First-principles data

Crystal, System, Method, Remark, ΔE_ads for the molecularly adsorbed state (negative = stable) [eV]
"methylated a-SiO2 representing SiOCH, with surface densities of 2.8 nm⁻² for Si-CH3 and 1.4 nm⁻² for OH", "NH3 adsorbed on a full inhibitor layer of (dimethylamino)trimethylsilane (bound by SiMe3(NMe2) + H* → SiC3H9* + C2H7N; 0.7 per nm²), 1.45 nm² cell", r2SCAN+rVV10, this method missed its lab check on layers' densities and losses; one patch of a glass that a learned potential made; the slab may have a lower form, -0.36